DFT results

- BeAg₂TiTe₄ (space group No. 40): PET-MAD-S 1.6 (machine-learned potential) lowest optical phonon at the zone centre (negative if imaginary) 23.45 cm⁻¹